Computed values

| Crystal | Symmetry | System | Theory | CBM depth below vacuum [eV] |
|---|---|---|---|---|
| As2Se3 (arsenic selenide) | P-3m1 | sheet, 3 layers thick | PBEsol+D3(BJ) | 4.5 |
| (001) BaSiSe3 surface | C2/m | d_slab = 21.3 Å | DFT (r2SCAN) | 2.5 |
| RbZnP | P-6m2 | (11-20) surface, 6.1 Å film | hybrid DFT (HSE06) | 2.2 |
| (010) PdRb2O2 surface | Immm | d_slab = 6.1 Å | hybrid DFT (HSE06) | 0.6 |
| Hf3S3Se2Te | Cm | sheet, 1L | r²SCAN-L | 4.8 |
| (110) HgGeSe surface | Pmn21 | d_slab = 6.6 Å | DFT (LDA) | 4.3 |
| (11-20) AuYSi surface | P63mc | d_slab = 4.3 Å | r²SCAN+D3(BJ)-ATM+SOC | 4.0 |
| (11-20) Al2In2P3As surface | P3m1 | d_slab = 10.1 Å | r²SCAN+D3(BJ)-ATM | 3.7 |